Calculated properties

Compound & Symmetry & Case & Functional & Density of states within about 0.2 eV of the Fermi level [states/eV per atom] & Spin polarisation near the Fermi level [%] & Largest spin moment on one atom [μB] & Energy relative to the unstrained cell [meV/atom] & Mean in-plane stress, positive in tension [GPa] \\
\hline
tetragonal Mn3FeNi2 & No. 123 & ε_biax = +3% in the (110) plane, all other strains zero & DFT-PBEsol & 0.875 & 9.85 & 3.519 & 24.93 & 11.07 \\